TaMo3S4Se4 (space group P3m1); rev-vdW-DF2; density of states within about 0.4 eV of the Fermi energy 0.201 states/eV per atom
Hf5Nb3C8 (space group P4/mmm), P4/mmm site ordering, fraction of unlike pairs = 17%; PW91; density of states within about 0.4 eV of the Fermi energy 0.246 states/eV per atom
TaNb2N3 (space group C2/m); r2SCAN+rVV10; density of states within about 0.4 eV of the Fermi energy 0.166 states/eV per atom
hP12-tungsten diboride, P = 8 GPa; GGA-PBEsol; density of states within about 0.4 eV of the Fermi energy 0.263 states/eV per atom
LaFe4P12 (space group Im-3), +1% biaxial strain in the (001) plane; RPBE (remark: doubtful); density of states within about 0.4 eV of the Fermi energy 0.298 states/eV per atom
LiFe6Ge3Si (space group R3m); PW91; density of states within about 0.4 eV of the Fermi energy 0.756 states/eV per atom; near-E_F spin polarization -48.12 %; largest on-site spin moment 1.699 Bohr magnetons
W2Mo2Se3Te5 (space group Pm), ε_biax = -0.75% in the (001) plane; r2SCAN+D3(BJ); density of states within about 0.4 eV of the Fermi energy 0.241 states/eV per atom; E_strained − E_unstrained 1.422 meV per atom; mean in-plane normal stress in the tension-positive convention -1.320 GPa
PtCu5Sn6 (space group C2/m), ε_biax = +3% in the (001) plane; GGA-PBE; density of states within about 0.4 eV of the Fermi energy 0.344 states/eV per atom
FeNiSn2 (space group P6/mmm), P = 3 GPa; GGA-PBEsol; density of states within about 0.4 eV of the Fermi energy 0.741 states/eV per atom; near-E_F spin polarization -23.07 %; largest on-site spin moment 1.702 Bohr magnetons
Ti4Nb2C3N3 (space group Pm), +1.6% biaxial strain in the (001) plane, other dimensions held; r²SCAN; density of states within about 0.4 eV of the Fermi energy 0.328 states/eV per atom; E_strained − E_unstrained 10.36 meV per atom; mean in-plane normal stress in the tension-positive convention 10.08 GPa
Pt2Ge (space group Pnma); WC; density of states within about 0.4 eV of the Fermi energy 0.254 states/eV per atom
FeNiO2 (space group Fd-3m); LDA (remark: not the ground state); density of states within about 0.4 eV of the Fermi energy 1.092 states/eV per atom; near-E_F spin polarization -68.24 %; largest on-site spin moment 3.682 Bohr magnetons
Fe5Pt2Ni4Ag (space group Pmm2), +0.75% shear strain between [010] and [001]; TPSS; density of states within about 0.4 eV of the Fermi energy 0.770 states/eV per atom; near-E_F spin polarization -49.35 %; largest on-site spin moment 2.844 Bohr magnetons
TiTaNb5Ru7 (space group Amm2), +2% [100] uniaxial strain; r²SCAN; density of states within about 0.4 eV of the Fermi energy 0.815 states/eV per atom
CoNi3Si8 (space group C2/m), applied [010]–[100] shear of +3.6%; GGA-PBE; density of states within about 0.4 eV of the Fermi energy 0.219 states/eV per atom; E_strained − E_unstrained 2.630 meV per atom; shear stress σ_s 1.727 GPa
Co3PdSiGe (space group Pm); revPBE; density of states within about 0.4 eV of the Fermi energy 0.843 states/eV per atom; near-E_F spin polarization -39.97 %; largest on-site spin moment 0.923 Bohr magnetons
Hf3CN2 (space group P6_322), ε_biax = +0.8% in the (0001) plane; GGA-PBE; density of states within about 0.4 eV of the Fermi energy 0.278 states/eV per atom
Fe3CoPd4Ni4 (space group Pmm2), ε_biax = +1.6% in the (001) plane; GGA-PBEsol; density of states within about 0.4 eV of the Fermi energy 0.870 states/eV per atom; near-E_F spin polarization -61.46 %; largest on-site spin moment 3.108 Bohr magnetons; E_strained − E_unstrained 5.418 meV per atom; mean in-plane normal stress in the tension-positive convention 4.058 GPa
In (space group I4/mmm); r²SCAN; density of states within about 0.4 eV of the Fermi energy 0.455 states/eV per atom; highest zone-center phonon frequency of the computed cell 90.52 cm^-1
Ti2W2AlC3 (space group P3m1), ε_biax = +0.5% in the (0001) plane; GGA-PBE; density of states within about 0.4 eV of the Fermi energy 0.300 states/eV per atom; E_strained − E_unstrained 0.866 meV per atom; mean in-plane normal stress in the tension-positive convention 2.344 GPa
orthorhombic iridium monosilicide; GGA-PBE; density of states within about 0.4 eV of the Fermi energy 0.363 states/eV per atom
TaWMo2N2 (space group P21/m), -3% uniaxial strain along [100]; GGA-PBEsol; density of states within about 0.4 eV of the Fermi energy 0.325 states/eV per atom; stress along the uniaxial loading direction (positive for tension) -12.78 GPa
Pd2Se3S (space group P2_1), ε_biax = +0.75% in the (001) plane; optB88-vdW; density of states within about 0.4 eV of the Fermi energy 0.305 states/eV per atom
CuNi2O4 (space group Fd-3m); GGA-PBEsol (remark: doubtful); density of states within about 0.4 eV of the Fermi energy 0.546 states/eV per atom; near-E_F spin polarization 45.11 %